Calculated properties

Task: estimate the r2SCAN result for the Zr5GeSb3 (11-20) surface (P63/mcm).
Answer: surface energy 1.40 J/m²

Q: What does r2SCAN give for the V6MnSi (221) surface (Pm-3)?
A: The surface energy is 2.77 J/m².

Q: What does r2SCAN give for the Fe6AlGe (0001) surface (R-3m)?
A: The surface energy is 1.82 J/m².

Q: What does r²SCAN+rVV10 give for the Ta6Mo (401) surface (C2/m)?
A: The surface energy is 2.99 J/m².

Q: What does r²SCAN+rVV10 give for the TiTa4Nb4 (100) surface (I4/mmm)?
A: The surface energy is 2.60 J/m².

Task: estimate the r2SCAN result for the double perovskite strontium copper tellurate (301) surface.
Answer: surface energy 1.21 J/m²

Task: estimate the r2SCAN result for the Sc3Ni2Al4 (12-30) surface (P-6) (non-spin-polarized).
Answer: surface energy 1.79 J/m²

Task: estimate the r2SCAN result for the Gd5Ni2Bi (105) surface (I4/mcm).
Answer: surface energy 0.90 J/m²